Computed values

Na2SeS (P63mc)
functional: RS-DDH
calculated VBM–CBM gap: 2.16 eV

AgPbAsS3 (P21/c), (001) surface, 7.2 Å film
functional: HSE06
calculated VBM–CBM gap: 2.22 eV

tantalum dihydride, (111)-oriented film, roughly 10 Å in thickness, outermost H sites occupied by O
functional: HSE12
calculated VBM–CBM gap: 0.00 eV

Nb4VGa3 (I4/mcm), (1 0 0) face, slab thickness = 10.1 Å
functional: HISS
calculated VBM–CBM gap: 0.00 eV

bismuth oxysulphide (Pnnm)
functional: HISS
calculated VBM–CBM gap: 1.99 eV

Y2PdGe (P21/m), (1 0 0) face, slab thickness = 10.8 Å
functional: HSE06
calculated VBM–CBM gap: 0.00 eV

ScZnIn2, (001) film, about 7 Å thick ({0001} on the underlying hexagonal axes), with Ga for the outermost In
functional: HISS+SOC
calculated VBM–CBM gap: 0.00 eV

TiTa4Nb5 (P4/mmm), (1 0 1) face, slab thickness = 9.6 Å
functional: HSE06
calculated VBM–CBM gap: 0.00 eV

MnFePtNi9 (Amm2)
functional: PBEsol
calculated VBM–CBM gap: 0.00 eV

NiCu3Al3 (R3m), (11-20) surface, 5.4 Å film
functional: HSEsol
calculated VBM–CBM gap: 0.00 eV

Ba4Au2S4BrCl (P2/m)
functional: evGW0@r2SCAN
remark: doubtful: the cells may differ in a second way, such as a distortion that only some of them made, so their differences needn't come from the stated change
calculated VBM–CBM gap: 3.51 eV

CdZn2Se3 (P31m), (10-10) surface, 18.4 Å film
functional: HSE12s+SOC
calculated VBM–CBM gap: 2.33 eV

Sn2Si3C4Ge (Imm2), (0 1 0) face, slab thickness = 5.1 Å
functional: r2SCAN+SOC
calculated VBM–CBM gap: 0.00 eV

Hf2VC3 (P-3m1)
functional: r2SCAN
calculated VBM–CBM gap: 0.00 eV

La3Pt2NiZnSn2 (Amm2)
functional: PBEsol
calculated VBM–CBM gap: 0.00 eV

IrAgGe2 (Pmn21), (1 0 0) face, slab thickness = 3.7 Å
functional: r2SCAN
calculated VBM–CBM gap: 0.00 eV

LaIrAl3 (I4mm)
functional: r2SCAN-L
calculated VBM–CBM gap: 0.00 eV

LiCaBi (Pnma)
functional: HSE06
calculated VBM–CBM gap: 1.00 eV

antifluorite Mg2Ge (Fm-3m), (110) surface, 13.5 Å film
functional: HISS
calculated VBM–CBM gap: 0.94 eV
experiment: bulk Mg2Ge (Fm-3m): band gap 0.55 eV (polycrystal, thermal gap, extrapolated to 0 K)

Hf2VTa2C5 (Cm)
functional: optB88-vdW
calculated VBM–CBM gap: 0.00 eV

Zn2ZrGe2 (Cmcm)
functional: SG4
calculated VBM–CBM gap: 0.00 eV

Co3NiSe7S (Cm)
functional: PBEsol+DMFT
calculated VBM–CBM gap: 0.00 eV

Au5Cu, (100)-oriented film, roughly 10 Å in thickness, outermost Au sites occupied by Zn
functional: HSE06
calculated VBM–CBM gap: 0.00 eV

Ag2HgSiSeTe3 (Cm)
functional: HSE06
calculated VBM–CBM gap: 0.85 eV

Sc4Te3Se (Pm-3m)
functional: r2SCAN
calculated VBM–CBM gap: 0.00 eV

CoPt3Cu3 (R3m), (11-20) face, slab thickness = 5.3 Å
functional: r2SCAN
calculated VBM–CBM gap: 0.00 eV

Pt3Ni, (100) film, about 8 Å thick, with W for the outermost Ni
functional: PBEsol+DMFT
calculated VBM–CBM gap: 0.00 eV

MnSnSe4 (P2/m), two-dimensional crystal, number of layers: 1
functional: PBEsol+SOC
calculated VBM–CBM gap: 0.00 eV

BaCuO2 (P3121), (10-10) surface, 6.5 Å film
functional: HSE06
calculated VBM–CBM gap: 1.43 eV

WMo2Ge6 (Immm), (0 1 0) face, slab thickness = 12.3 Å
functional: optB88-vdW
calculated VBM–CBM gap: 0.00 eV

AgIn4 (I4/m), (110) surface, 9.8 Å film
functional: optB88-vdW
calculated VBM–CBM gap: 0.00 eV

beryllium diphosphide (P41212), (0 0 1) face, slab thickness = 4.2 Å
functional: HSE06
calculated VBM–CBM gap: 2.13 eV